{"formula": "LiPaO3", "sg": "Pmmn", "xc": "r2SCAN meta-GGA", "formation energy [eV/atom]": -3.37}
{"formula": "LiBaP7", "sg": "R3m", "xc": "r2SCAN meta-GGA", "calculated least direct gap [eV]": 1.76}